1. clean Ru(0001), N atom (bonded to 2 C and W) of intact adsorbed W(NtBu)2(NMe2)2, coverage 0.63 per nm²: r²SCAN ΔSCF on r²SCAN+rVV10 geometries (remark: not checked against measurements; partly dissociated, with a bond stretched by over 18%; at best metastable, as a reacted form is lower) core-level N 1s binding-energy shift (relative to N bonded to 2 C and W in gaseous W(NtBu)2(NMe2)2, after adding the adsorbate-free surface's work function) -0.20 eV, initial-state part of the N 1s shift (relative to N bonded to 2 C and W in gaseous W(NtBu)2(NMe2)2, after adding the adsorbate-free surface's work function) 1.75 eV, final-state (screening) part of the N 1s shift (relative to N bonded to 2 C and W in gaseous W(NtBu)2(NMe2)2, after adding the adsorbate-free surface's work function) -1.95 eV
2. clean β-Si3N4(0001) surface, N atom (in C6H18N3Ti; bonded to 2 C and Ti, and to Si of the surface; one of 2 alike) of reacted Ti(NMe2)4 (split into C6H18N3Ti (on N and Si) and C2H6N (on Si)), coverage 0.67 per nm²: r²SCAN ΔSCF on r²SCAN+rVV10 geometries (remark: not checked against measurements; the surface is metastable, as it has a lower form; other products may be lower) N 1s photoemission binding-energy shift ΔEb from the N site bonded to 2 C and Ti in an isolated TDMAT molecule 1.63 eV, initial-state part of the N 1s shift (relative to N bonded to 2 C and Ti in gaseous Ti(NMe2)4) 2.55 eV, final-state (screening) part of the N 1s shift (relative to N bonded to 2 C and Ti in gaseous Ti(NMe2)4) -0.92 eV
3. SiO2 on the polar faces of Al0.25Ga0.75N, N atom (bonded to 1 Al at 1.79 Å and 2 Ga at 1.84 to 1.85 Å; 0.0 Å from the defect's centre; 1.0 Å into the Al0.25Ga0.75N from the interface at the N face (000-1) of Al0.25Ga0.75N) at an N dangling bond (backed by two Ga and one Al) (charge -1; 1.0 Å into the Al0.25Ga0.75N from the interface at the N face (000-1) of Al0.25Ga0.75N) in a stack: HSE06 ΔSCF (remark: atoms' shifts narrowly missed their lab check; one small model of the interface) N 1s core-level shift relative to the mean binding energy inside defect-free Al0.25Ga0.75N -1.97 eV
4. hydroxyl-terminated α-Al2O3(0001) at a bridging OH coverage of 15.3 nm⁻², N atom (in a molecule with no bond to the surface; bonded to 2 N; accepting an H bond from O) of intact adsorbed benzotriazole, coverage 0.73 per nm²: r²SCAN ΔSCF on r²SCAN+rVV10 geometries (remark: not checked against measurements) core-level N 1s binding-energy shift (relative to N bonded to 2 N in gaseous benzotriazole) -1.26 eV, initial-state part of the N 1s shift (relative to N bonded to 2 N in gaseous benzotriazole) -0.32 eV, final-state (screening) part of the N 1s shift (relative to N bonded to 2 N in gaseous benzotriazole) -0.94 eV